{"compound": "CaY2F8", "space_group": "Fmm2", "method": "r2SCAN", "r2SCAN gap without the coupling [eV]": 8.11}
{"compound": "Sn4Zn3RhSr2", "space_group": "P-4m2", "method": "r2SCAN", "electrons per atom (filled shells, Sn 5p)": 3.5, "band centre from the Fermi level (filled shells, Sn 5p) [eV]": -2.85}